Calculated properties

At the HISS level, O-vacancy defect near the interface of an amorphous Y₂O₃ film on amorphous SiO₂ (at a depth of 0.7 Å in amorphous Y₂O₃ from interface 1, with 1 Si and 3 Y nearest neighbors) (remark: one site in one model; a nearby site is lower; a lower state of another sort isn't counted; the same calculation in HSE06 missed its lab check) shows a thermodynamic transition level ε(+1/0) relative to the valence band maximum of amorphous Y₂O₃ of 2.90 eV.